First-principles data

Compound; Space group; Theory; Mean imaginary dielectric constant ε₂ due to interband transitions at wavelengths of 800 to 2500 nm
hafnium niobium nickel silicide (HfNbNi2Si4); P4mm; r2SCAN meta-GGA; 39
lanthanum palladium gallium antimonide (La2Pd4GaSb3); P-4m2; r2SCAN meta-GGA; 23
Au8Ga; Immm; r2SCAN meta-GGA; 35
NbVMo; Imma; r2SCAN meta-GGA; 40
intermetallic Ca2NbIr3; P6_3/mmc; r2SCAN meta-GGA; 33
barium hafnium zinc arsenide (BaHfZnAs3); P2_1/m; r2SCAN+rVV10; 14
yttrium nickel silicide (YNiSi3); Cmmm; r2SCAN meta-GGA; 22
barium silver indium germanide (BaAgIn2Ge); Imm2; r2SCAN meta-GGA; 25
intermetallic Hf2Co; Pnma; r2SCAN meta-GGA; 26
intermetallic Pd4Cu3Sn; P4/mmm; r2SCAN meta-GGA; 34
intermetallic Pd4PtZn3; Pmmm; r2SCAN meta-GGA; 36
rubidium gold oxide (Rb4AuO); Cmcm; r2SCAN+rVV10; 5.1
intermetallic Sc5Ru4Pd; P4/mmm; r2SCAN meta-GGA; 19
HfPd5Sn; P4/mmm; r2SCAN meta-GGA; 22
intermetallic Hf3CuAu2Al3; P-62m; r2SCAN meta-GGA; 40
intermetallic CaTi4Ir5; P4/mmm; r2SCAN meta-GGA; 32
scandium telluride (ScTe2); Immm; r2SCAN+rVV10; 11
titanium gold carbide (Ti5Au2C3); R-3m; r2SCAN meta-GGA; 44
intermetallic TaNiRhPt; I-4m2; r2SCAN meta-GGA; 32
intermetallic YNiGa; P-62m; r2SCAN meta-GGA; 29
ScMn3B2; P6/mmm; r2SCAN meta-GGA; 24
intermetallic Ta3V8Al; P3m1; r2SCAN meta-GGA; 57
nickel iridium germanide (NiIr2Ge4); C2/m; r2SCAN meta-GGA; 23
CaIrGa3Al; Pmma; r2SCAN meta-GGA; 13
calcium cobalt boride (CaCoB); P4/nmm; r2SCAN+rVV10; 29
CaScPd6; P4/mmm; r2SCAN meta-GGA; 15
scandium gold nitride (Sc3AuN); C2/c; r2SCAN meta-GGA; 15
barium iridium gallium arsenide (BaIr2GaAs); I4mm; r2SCAN meta-GGA; 17
intermetallic Y2Pd2Sn; P4/mbm; r2SCAN meta-GGA; 34
Pd8Sn2Sb; Immm; r2SCAN meta-GGA; 41
SrPd12P6; R-3m; r2SCAN meta-GGA; 37
magnesium nickel arsenide (MgNi2As2); C2/m; r2SCAN meta-GGA; 24